Simulation summary

formula; space group; system; theory; remark; result
PdAgZn₂; Fm3̄m; -; PBEsol; -; "lowest optical phonon at the zone centre (negative if imaginary) 123.0 cm⁻¹; electron-phonon coupling constant λ 0.360; electrons' mean free path at 300 K 13.29 nm"
YCu₄Al₂; I4/mmm; -; r2SCAN; -; formation energy -0.37 eV per atom
Pt₃S₅O; R3; -; r²SCAN+D3(BJ); -; formation energy -0.50 eV per atom
LaPtIn₃; I4mm; (001) in-plane biaxial strain of -2%; LDA; -; density of states within about 0.2 eV of the Fermi level 0.474 states/eV per atom
Co₃Al₂Ge₂; Immm; (100) in-plane biaxial strain of +0.5%; r2SCAN; -; "lattice constant a 3.849 Å; lattice constant b 4.013 Å; lattice constant c 11.57 Å; density 6.992 g/cm³; mean distance to the nearest neighbour 2.379 Å; shortest distance from Al to its first shell of neighbours 2.419 Å"
TiPTe; Immm; on the lattice of TiPSe; PET-OMat-S (machine-learned potential); without LO-TO splitting; highest zone-center phonon 442 cm⁻¹
CaNi₄AsP₂; P4/mmm; -; r2SCAN; -; volume 13.8 Å³ per atom
TiPt₃S₈; P3̄m1; -; r²SCAN+D3(BJ); without LO-TO splitting; highest zone-center phonon 366 cm⁻¹